Q: What does r2SCAN-D4//ωB97X-D3(BJ) give for the gas-phase dissociative electron attachment e⁻ + SiCl3(OPh) → SiCl2(OPh)⁻ + Cl (remark: not checked against measurements)?
A: The 0 K thermochemical threshold energy is 2.10 eV.

Task: estimate the r2SCAN+rVV10 result for rutile TiO2 with 2 La for Ti and 2 interstitial Li in 8 formula units (lowest arrangement found, stress-free, space group Ima2) (remark: not checked against measurements).
Answer: effective co-ordination number of lanthanum 5.8, maximum La displacement from the ideal position 0.13 angstrom, maximum O displacement from the ideal position 0.64 angstrom, average Li bond length 2.052 angstrom, shortest bond distance involving lithium 1.994 angstrom and effective co-ordination number of lithium 5.2

Q: What does r2SCAN+rVV10 give for the reaction N-H* + SiMe3(NHSiMe3) → N-SiMe2(NHSiMe3)* + CH4 (first ligand exchange) on β-Si3N4(0001) with NH2 at 6.0 × 10¹⁴ cm⁻² and NH at 6.0 × 10¹⁴ cm⁻² (1.50 nm² surface cell) (remark: charges from the smooth valence density)?
A: The net Bader charge of the reacting N at the TS is -1.88 e, the net Bader charge of the reacting H at the TS is 0.47 e, the net Bader charge of the reacting Si at the TS is 2.88 e and the net Bader charge of the reacting C at the TS is -0.39 e.

Q: What does rev-vdW-DF2 give for cyclo[CCH2CHCHCHCHCHCH] adsorbed on the Al-terminated (001) surface of θ-CuAl2?
A: The shortest C–Al bond length between adsorbate and surface is 1.97 angstrom and the maximum C–C bond distance in the adsorbate is 1.55 angstrom.

Task: estimate the r2SCAN+rVV10 result for the etch step (*Si)2(*SiCl)SiCl + H(g) → (*Si)2SiHCl + *SiCl• (H• breaking the Si-Si dimer bond) on Si(100)-(2×1), with one Cl on each dimer atom (1.18 nm² cell) (remark: this method missed its lab check on barriers; no saddle was found; semilocal DFT tends to lower or remove radicals' barriers; the barrier from the intact adsorbed state is unknown).
Answer: activation energy from the initial state 0.00 eV

Q: What does PBEsol + Boltzmann transport with a constant mean free path give for titanium monoarsenide (space group P6_3/mmc) (r2SCAN-optimized geometry) (remark: the same calculation in r2SCAN missed its lab check)?
A: The apparent carrier concentration from the magnitude of the mean Hall coefficient at 295 K is 2.65 ×10²² cm⁻³ and the Hall mobility per nanometre of carrier mean free path (T = 295 K) is 0.954 cm² V⁻¹ s⁻¹.

Q: What does transition-state theory on ωB97M-V//r2SCAN+rVV10 give for the reaction O-[C3H9Si]* + TaCl5 → O-TaCl4* + [C3H9Si]Cl at a full inhibitor layer of (dimethylamino)trimethylsilane (bound by SiMe3(NMe2) + H* → SiC3H9* + C2H7N; 0.7 per nm²) on amorphous SiO2 with a methylated surface, used as a model of SiOCH, having 2.8 Si-CH3 and 1.4 OH per square nanometer (at a gas pressure of 10 Pa, in a 1.45 nm² simulation cell) (remark: not checked against measurements; one patch of a glass that a learned potential made; the slab may have a lower form; with estimated vibrations)?
A: The Arrhenius activation energy for reaction from the adsorbed state (400 °C) is 1.50 eV, the log10 of the rate constant from the adsorbed state in s⁻¹ at 400 °C is 0.9, the decadic logarithm of the reverse reaction rate constant, k in s⁻¹, at 400 °C is -1.1 and the log10 of the reactive sticking coefficient at 400 °C is -12.4.

Task: estimate the optB88-vdW//rev-vdW-DF2 result for O2* dissociation to 2 O* on Ru(0001) pre-covered with 11.8 O atoms/nm² (1.02 nm² surface supercell) (remark: the same calculation in rev-vdW-DF2 missed its lab check on clean surfaces' barriers).
Answer: intrinsic activation energy of the surface step, from the adsorbed reactant 0.14 eV and reverse activation energy relative to the separately adsorbed products 2.76 eV

Task: estimate the B3LYP-D4/C-PCM with no outer waters result for aqueous [Ru(SO4)(H2O)5] (octahedral, singlet, ligand bound by 1 sulfuryl O; ligand, in any protonation state: sulfate) (remark: a structure keeps a stray imaginary mode).
Answer: internuclear distance between the most positively charged H and the O bonded to it 0.972 angstrom, zero point energy EZP 379.5 kJ mol⁻¹ and CN of Ru 6

Q: What does r2SCAN molecular dynamics give for the recoil ejection of H from the surface of initially adsorbate-free Mo(110) slab with H added at an areal density of 4.8 nm⁻² (H recoil perpendicular to and away from the surface, outermost site, 3 H–Mo surface bonds, cell area 0.84 nm², 0 K) (remark: this method missed its lab check on differences between elements' cohesive energies)?
A: The Eth for recoil ejection is 3.16 eV and the ratio of the threshold recoil energy Tth to the fixed-atom removal energy E_rem is 1.00.

Q: What does r2SCAN+rVV10 give for ZrO2 in the tetragonal P42/nmc structure with Gd replacing 6.25% of the cations, charge-balanced by vacancies on 1.56% of the O sites (stress-free, Zr30Gd2O63 SQS supercell, one configuration) (remark: not checked against measurements)?
A: The short lattice constant of the pseudocubic cell is 5.102 angstrom, the median of the three pseudocubic lattice parameters is 5.110 angstrom and the longest cell edge in the pseudocubic setting is 5.187 angstrom.

Task: estimate the DFT (r2SCAN) result for a Ga atom (bonded to 4 O; 3.78 Å from the defect) at an O vacancy holding one H (charge -1; as H on metal; the missing O was bonded to 2 Ga and 1 Zn; nearest metals Ga at 1.7 Å, Ga at 1.8 Å, Zn at 3.1 Å, Zn at 3.3 Å and In at 3.4 Å) in amorphous InGaZnO4 of low density (5.24 g/cm³) (remark: not checked against measurements; a learned potential made the glass; metals trap two of the electrons, and in HSE06 such forms are almost never as stable as charge +1; without the cell's charged background, about 0.2 eV higher per unit of positive charge; with the core hole its sign may differ).
Answer: initial-state ΔBE(Ga 1s) vs. the Ga mean in the defect-free film -0.03 eV and defect-induced initial-state shift in the Ga 1s binding energy of the same atom -0.07 eV

Q: What does r2SCAN+rVV10 give for a free-standing (010) slab of polar orthorhombic (Pca21) Hf0.5Zr0.5O2 with 6 cation layers (polarization along c, alternating Hf/Zr cation planes, biaxially strained by +1.5%, bare surfaces) (remark: this method missed its lab check; it may have no barrier to the lower form; only metastable)?
A: The interlayer relaxation between cation layers 1 and 2 relative to the bulk (numbered from the surface, averaged over both faces) is -4.2 %, the interlayer relaxation between cation layers 2 and 3 relative to the bulk (numbered from the surface, averaged over both faces) is 0.4 % and the interlayer relaxation between cation layers 3 and 4 relative to the bulk (numbered from the surface, averaged over both faces) is -1.1 %.

Task: estimate the ωB97M-V/C-PCM//B3LYP-D4 result for the aqueous oxidation of the Si-Si bond of SiH2(OH)-SiH2PH2 (a cluster model of phosphorus-doped silicon) by peracetic acid (microsolvated by 3 additional H2O, c(etchant) = 1 mol/L, oxidation in multiple steps) (remark: this method missed its lab check; the change with temperature is unreliable).
Answer: log10 of the Eyring rate constant per bond (s⁻¹) at 80 °C and 1 M etchant -2.4

Task: estimate the transition-state theory on ωB97M-V//r2SCAN+rVV10 result for the reaction Ga(CH3)3(g) + NH2* → NH(Ga(CH3)2)* + CH4(g) (exchange with a surface group; the two bonds swap partners) at a surface Al atom on H-passivated AlN(0001), except at the reaction site (θ(H) = 3/4, H adsorbed on a neighbouring Al atom, in-plane cell area 1.00 nm²) (remark: not checked against measurements; a lower path may exist; the surface rearranged as it relaxed).
Answer: log10 of the reaction rate per free site in s⁻¹ from the gas at 1 Torr and 1100 °C -3.5, log10 of the reaction rate per free site in s⁻¹ from the gas at 1 Torr and 1350 °C -2.8, log10 of the reaction rate per free site in s⁻¹ from the gas at 1 Torr and 1600 °C -2.3, base-10 logarithm of the rate constant (s⁻¹) at 1100 °C, with the adsorbed state as the initial state 6.6, base-10 logarithm of the rate constant (s⁻¹) at 1350 °C, with the adsorbed state as the initial state 7.5 and base-10 logarithm of the rate constant (s⁻¹) at 1600 °C, with the adsorbed state as the initial state 8.1

Task: estimate the DFT (r2SCAN) result for La-substituted GaN in the layered hexagonal phase, kept flat, with La at 16.7% cation-site occupancy (wz (0001) in-plane lattice, ε∥ = -2%, 1 SQS, Ga40La8N48) (remark: the same calculation in HSE06 missed its lab check).
Answer: theoretical bandgap (counting any defect levels) 1.2 eV

Q: What does r2SCAN+rVV10 give for the etch step *RhF3 + *F → RhF4(g) (the Rh is an adatom, and takes F from the terrace) on Rh(111) with 9.1×10¹⁴ F/cm² on its terrace (surface unit cell of 0.99 nm²) (remark: r2SCAN+rVV10's magnetism here may be an artefact)?
A: The Bader charge on the reacting F atom in the transition state is -0.60 e.

Q: What does rev-vdW-DF2 give for CH3C(CH2)OH adsorbed on Si-terminated MnP-type RhSi(011) (axes b < a < c) (remark: this method missed its lab check)?
A: The E_ads (negative if bound) is -1.10 eV and the formation energy referenced to gas-phase CH4, H2O and H2 is 2.24 eV.

Q: What does DFT (PBEsol) give for La substituting for Ga (La_Ga) in gallium(III) nitride (uncharged) (remark: from a small supercell, whose images affect the defect strongly)?
A: The on-site force constant of La along the softest direction is 16.4 eV/Å², the on-site IFC of La (intermediate axis) is 17.2 eV/Å² and the on-site IFC of La (stiffest axis) is 17.2 eV/Å².

Task: estimate the scalar-relativistic r2SCAN result for an isolated pair of neutral Ag and Pb atoms (lowest electronic state found, positive if the Pb end is positive).
Answer: dipole moment μ at an interatomic distance of 0.9 Å 1.52 D, dipole moment μ at an interatomic distance of 1 Å -0.04 D, dipole moment μ at an interatomic distance of 1.1 Å 1.77 D, dipole moment μ at an interatomic distance of 1.2 Å 0.44 D, dipole moment μ at an interatomic distance of 1.3 Å 0.64 D and dipole moment μ at an interatomic distance of 1.4 Å 0.48 D

Q: What does PBEsol + defect scattering theory give for a S interstitial defect (S_i) in ruthenium monoaluminide (space group Pm-3m) (remark: not checked against measurements)?
A: The Δρ0/c in the dilute limit is 4.84 μΩ cm per at.%.

Task: estimate the rev-vdW-DF2 result for the formation of Mo(CO)4* and NH* from Mo(NH)(CO)4* on the Mo/N-terminated (001) facet of β-phase Mo2N.
Answer: molybdenum-nitrogen distance in the activated complex (bond being broken) 2.83 angstrom, absolute value of the transition-state imaginary frequency, frozen slab 236 1/cm, transition-state net Bader charge of the adsorbate -2.76 e and ZPVE correction to the forward barrier height -0.06 eV

Task: estimate the ωB97M-V/C-PCM//B3LYP-D4 result for the aqueous cleavage of the Ge-Si bond of GeH-Si at a corner of a ten-atom cage cut from silicon and capped with H, as on a (111) face, with Si elsewhere (a cluster model of SiGe) by water (alternative direct route with no adduct rather than the lowest route found, in neat water with 3 additional explicit waters) (remark: this method missed its lab check; ωB97M-V's barriers for Ge and SiGe are far above those from measured etch rates).
Answer: Gibbs free energy barrier at 25 °C (largest rise from the reactants or any preceding minimum) 208.9 kJ mol⁻¹

Q: What does DFT (r2SCAN) give for an Na atom dissolved interstitially in amorphous SrTiO3 (charge state q = +1, arithmetic mean over cells) (remark: not checked against measurements; a learned potential made the glass)?
A: The ΔE‡ for 10 Å migration from the lowest-energy site is 1.65 eV.